At the r²SCAN level, tetragonal strontium rhodium iridium antimonide (Sr$_{2}$Rh$_{4}$IrSb$_{3}$) (P$\bar{4}$m2) shows an unscreened plasma frequency of 2.80 eV, an rms electron group velocity at E$_{F}$ of 3.48 ×10⁵ m/s, a ρλ of 24.0 ×10⁻¹⁶ Ω m², an ω$_{p}$,min of 1.05 eV, a maximum plasma frequency of 3.35 eV and a resistivity–mean free path product along the best axis of 17.1 ×10⁻¹⁶ Ω m².

At the r²SCAN level, orthorhombic intermetallic Sc$_{3}$AuZn (Cmcm) shows an unscreened plasma frequency of 2.66 eV, an rms electron group velocity at E$_{F}$ of 3.03 ×10⁵ m/s, a ρλ of 23.5 ×10⁻¹⁶ Ω m², an ω$_{p}$,min of 1.23 eV, a maximum plasma frequency of 3.19 eV and a resistivity–mean free path product along the best axis of 17.1 ×10⁻¹⁶ Ω m².